r²SCAN with spin-orbit coupling predicts that Pb3Hf2O7 (Fmm2, No. 42) has a r2SCAN Rashba coefficient αR at the valence band maximum of 0.29 eV Å and a valence-band-edge valley splitting calculated with r²SCAN of 0.000 meV.
r²SCAN with spin-orbit coupling gives PbHfO3 (P4mm) a r2SCAN Rashba coefficient αR at the valence band maximum of 0.30 eV Å and a valence-band-edge valley splitting calculated with r²SCAN of 0.000 meV.
r²SCAN with spin-orbit coupling gives MgIn2Te4 (I-4, No. 82) a r2SCAN Rashba coefficient αR at the valence band maximum of 0.19 eV Å and a valence-band-edge valley splitting calculated with r²SCAN of 0.000 meV.